compound & space group & system & method & result \\
\hline
TaTiW4Mo2 & P-4m2 & - & r2SCAN & near-Fermi-level density of states (DOS, window half-width ≈ 0.2 eV) 0.558 states/eV per atom \\
orthorhombic InGa3P4 & Pmm2, orthorhombic & - & LDA & computed E_gap 1.2 eV \\
orthorhombic RbKAlF5 & Pmmm, orthorhombic & sheared by +1.5% between the [010] and [100] axes & HSE06 & computed smallest direct gap 8.495 eV \\
orthorhombic In5GaP6 & C222, orthorhombic & - & PBEsol & B_0 69 GPa \\
orthorhombic Zr2Ag3Ge & Pmm2, orthorhombic & - & WC & computed E_gap 0.0 eV \\
monoclinic AuMnO2 & C2/m, monoclinic & cell parameters taken from AgMnO2 & r2SCAN & max. atomic spin moment m_s 3.496 μB \\
cubic YScRhNi & F-43m, cubic & - & PBEsol & ΔE_f -0.6 eV per atom \\
orthorhombic K2PtSe2 & Cmc2_1, orthorhombic & - & r2SCAN & computed E_gap 1.3 eV \\
β-MoNi4 & - & - & LDA & near-Fermi-level density of states (DOS, window half-width ≈ 0.2 eV) 0.984 states/eV per atom \\
tetragonal MoPt2Ni & P4/mmm, tetragonal & - & SOGGA & V/N 14 A^3/atom \\
orthorhombic BeZnS2 & Pmc2_1, orthorhombic & - & PET-OMAD-S+D3(BJ) (machine-learned potential) & V/N 16 A^3/atom \\
rhombohedral MgLuCu3Ag & R3m, rhombohedral & - & PET-OMAD-S (machine-learned potential) & V/N 16 A^3/atom \\